DFT results

r²SCAN+rVV10 run on β-Si3N4(0001), surface coverage 6.0 NH2 nm⁻² and 6.0 NH nm⁻², reaction N-H* + Hf(OtBu)4 → N-Hf(OtBu)3* + tBuOH (first ligand exchange), in-plane supercell area 1.50 nm² finished: length of the newly formed Hf-N bond in the product = 2.04 angstrom
r²SCAN+rVV10 run on AlN(0001) with every outermost Al atom capped, 75% by NH2 and 25% by NH3, reaction N-H* + Hf(MeCp)2Me(OMe) → N-Hf(MeCp)2Me* + MeOH (with that N pulled off the surface, so that the unit has no bond to the surface; Hf(MeCp)2Me(OMe) = methoxo(methyl)bis(methylcyclopentadienyl)hafnium), in-plane cell area 1.00 nm² (remark: a product has no bond to the surface, and might desorb; the polar slab has an unscreened field) finished: Hf–N bond length of the newly formed bond in the product = 2.04 angstrom
r²SCAN+rVV10 run on amorphous HfO2 surface with an OH density of 6.7 nm⁻², reaction OH* + BuNH2 → C4H10N* + H2O (BuNH2 = butylamine), in-plane cell area 1.19 nm² (remark: one patch of a glass that a learned potential made) finished: Hf–N bond length of the newly formed bond in the product = 2.08 angstrom
r²SCAN+rVV10 run on θ-TaN(0001), with a full layer of NH in the places of the next N, reaction N-H* + HfCl4 → N-HfCl3* + HCl, in-plane cell area 0.89 nm² (remark: its electronic state is in doubt) finished: Hf–N bond length of the newly formed bond in the product = 2.09 angstrom